| compound | space group | functional | result |
|---|---|---|---|
| Ca₂Bi₁₀O₁₇ | Cm, monoclinic | r2SCAN+rVV10 | in-plane effective electron mass m*e,∥ 0.67 mₑ; electron density-of-states effective mass 1.0 mₑ; CB effective density of states at 300 K 2.5e+19 cm^-3; CB1–CB2 separation 0.41 eV; effective hole mass 13 mₑ; in-plane hole effective mass m*h,∥ 8.9 mₑ |
| C₃₂H₂₀Co₂N₂O₈ | C2/m, monoclinic | r2SCAN+rVV10 | in-plane effective electron mass m*e,∥ 3.5 mₑ; electron density-of-states effective mass 3.6 mₑ; CB effective density of states at 300 K 1.7e+20 cm^-3; CB1–CB2 separation 0.32 eV; effective hole mass 21 mₑ; in-plane hole effective mass m*h,∥ 14 mₑ |
| Na₂Zn₃(SeO₃)₄·2H₂O | C2/c, monoclinic | r2SCAN+rVV10 | in-plane effective electron mass m*e,∥ 5.3 mₑ; electron density-of-states effective mass 4.5 mₑ; CB effective density of states at 300 K 2.4e+20 cm^-3; CB1–CB2 separation 0.00 eV; effective hole mass 5.5 mₑ; in-plane hole effective mass m*h,∥ 7.4 mₑ |
| Fe₂InI₆Cl₂ | P1, triclinic | r2SCAN+U+rVV10 | in-plane effective electron mass m*e,∥ 3.1 mₑ; electron density-of-states effective mass 5.9 mₑ; CB effective density of states at 300 K 3.6e+20 cm^-3; energy separation to the next conduction band of the same spin 0.05 eV; effective hole mass 1.5 mₑ; in-plane hole effective mass m*h,∥ 1.0 mₑ |
| Co(OH)₂ | C2/m, monoclinic | r2SCAN+U+rVV10 | in-plane effective electron mass m*e,∥ 0.42 mₑ; electron density-of-states effective mass 0.43 mₑ; CB effective density of states at 300 K 7.1e+18 cm^-3; energy separation to the next conduction band of the same spin 0.26 eV; effective hole mass 2.0 mₑ; in-plane hole effective mass m*h,∥ 1.3 mₑ |
| MnPS₃ | C2/m, monoclinic | r2SCAN+rVV10 | in-plane effective electron mass m*e,∥ 0.83 mₑ; electron density-of-states effective mass 2.6 mₑ; CB effective density of states at 300 K 1e+20 cm^-3; energy separation to the next conduction band of the same spin 0.53 eV; effective hole mass 2.2 mₑ; in-plane hole effective mass m*h,∥ 2.6 mₑ |
| Ti(SO4)2·2H2O | P21/c | r2SCAN+rVV10 | in-plane effective electron mass m*e,∥ 6.9 mₑ; electron density-of-states effective mass 7.8 mₑ; CB effective density of states at 300 K 5.5e+20 cm^-3; CB1–CB2 separation 0.00 eV; effective hole mass 5.3 mₑ; in-plane hole effective mass m*h,∥ 4.7 mₑ |
| RbCrH2F6 | C2/c | r2SCAN+U+rVV10 | in-plane effective electron mass m*e,∥ 20 mₑ; electron density-of-states effective mass 14 mₑ; CB effective density of states at 300 K 1.3e+21 cm^-3; energy separation to the next conduction band of the same spin 0.00 eV; energy separation to the opposite-spin conduction band minimum 1.05 eV; effective hole mass 17 mₑ |
| Sr₂EuI₆ | C2/m, monoclinic | r2SCAN+rVV10 | in-plane effective electron mass m*e,∥ 0.56 mₑ; electron density-of-states effective mass 0.58 mₑ; CB effective density of states at 300 K 1.1e+19 cm^-3; energy separation to the next conduction band of the same spin 0.39 eV; energy separation to the opposite-spin conduction band minimum 0.26 eV; effective hole mass 41 mₑ |
| LaSb₃Te₆ | P2₁/m, monoclinic | r2SCAN+rVV10 | in-plane effective electron mass m*e,∥ 0.53 mₑ; electron density-of-states effective mass 0.91 mₑ; CB effective density of states at 300 K 2.2e+19 cm^-3; CB1–CB2 separation 0.01 eV; effective hole mass 0.73 mₑ; in-plane hole effective mass m*h,∥ 0.82 mₑ |
| C10H12I4N2Pb | P21/c | r2SCAN+rVV10 | in-plane effective electron mass m*e,∥ 0.33 mₑ; electron density-of-states effective mass 1.2 mₑ; CB effective density of states at 300 K 3.3e+19 cm^-3; CB1–CB2 separation 0.07 eV; effective hole mass 0.64 mₑ; in-plane hole effective mass m*h,∥ 0.50 mₑ |
| RbK(NH₂)₂ | Pm, monoclinic | r2SCAN+rVV10 | in-plane effective electron mass m*e,∥ 0.43 mₑ; electron density-of-states effective mass 0.43 mₑ; CB effective density of states at 300 K 7.1e+18 cm^-3; CB1–CB2 separation 1.65 eV; effective hole mass 1.9 mₑ; in-plane hole effective mass m*h,∥ 1.3 mₑ |